When the B$_\text{C}$ defect (site 1 of 3) in SnC (P3m1) (1/12 substitution) is calculated with PW91 (remark: doubtful: it includes the strain energy of another functional's geometry), the substitutional energy is -1.29 eV.
When the Ga$_\text{Sn}$ defect in SnSi$_{2}$CGe$_{2}$ (P3m1) (1/4 substitution) is calculated with PET-OMat-S (machine-learned potential), the substitutional energy is -0.11 eV.
When the As$_\text{S}$ defect (site 2 of 4) in ordered In$_{0.25}$Ga$_{0.75}$S (P3m1) (1/16 substitution) is calculated with MACE-MPA-0+D3(BJ) (machine-learned potential), the substitutional energy is 1.93 eV.
When S substituting for N in Zr2N (P42/mnm) (1 in 8) is calculated with PBEsol, the substitutional energy is 1.24 eV.
We ran PET-OMat-S (machine-learned potential) on the Si$_\text{Ge}$ defect in LaAl$_{2}$Ge$_{2}$ (P$\bar{3}$m1) (1/12 substitution) and found that its substitutional energy is 0.15 eV.
We ran rev-vdW-DF2 on the Fe$_\text{Ta}$ defect in WTaTe$_{4}$ (P$\bar{6}$m2) (1/4 substitution) (remark: doubtful) and found that its substitutional energy is 0.58 eV.
When the Pb$_\text{In}$ defect in ordered In$_{0.5}$Ga$_{0.25}$Al$_{0.25}$Sb (Pmm2) (1/8 substitution) is calculated with PBEsol (remark: doubtful), the substitutional energy is 0.76 eV.
When the In$_\text{Cd}$ defect in CdCl$_{2}$ (C2/m) (1/12 substitution) is calculated with PBE+D3(BJ), the substitutional energy is 0.94 eV.
When the Mg$_\text{Ga}$ defect in ordered In$_{0.625}$Ga$_{0.25}$Al$_{0.125}$Sb (Amm2) (1/4 substitution) is calculated with r²SCAN, the substitutional energy is 0.03 eV.
When Al substituting for Pb in Rb2PbO3 (Cmc21) (1 in 6) is calculated with PBE (remark: doubtful), the substitutional energy is -3.30 eV.
When Sb substituting for Ge (site 1 of 2) in GeSi2N4 (Pm) (1 in 4) is calculated with LDA (remark: doubtful: it includes the strain energy of another functional's geometry), the substitutional energy is 4.62 eV.
We ran vdW-DF-C09 on the Au$_\text{Mg}$ defect in ordered Mg$_{0.5}$Zn$_{0.5}$O (P$\bar{4}$m2) (+2% (001) epitaxial strain, dopant fraction 1/8) (remark: doubtful: it includes the strain energy of another functional's geometry) and found that its substitutional energy is 7.13 eV.
When the Cd$_\text{Fe}$ defect in NaFeO$_{2}$ (C2/m) (1/8 substitution) is calculated with PBE (remark: doubtful), the substitutional energy is 0.95 eV.
We ran TPSS on the Ge$_\text{Ga}$ defect (6-fold site) in ordered MgGa$_{1.5}$Al$_{0.5}$O$_{4}$ (Imm2) (1/6 substitution) (remark: doubtful: it includes the strain energy of another functional's geometry) and found that its substitutional energy is 2.36 eV.
When the S$_\text{Se}$ defect (site 3 of 4) in HfSn$_{3}$Se$_{8}$ (P2/m) (1/16 substitution) is calculated with LAK (remark: doubtful: it includes the strain energy of another functional's geometry), the substitutional energy is -0.25 eV.
When the Zn$_\text{Al}$ defect in Nb$_{6}$AlSiC$_{4}$ (P$\bar{6}$m2) (1/4 substitution) is calculated with r²SCAN (remark: doubtful: it includes the strain energy of another functional's geometry), the substitutional energy is 0.48 eV.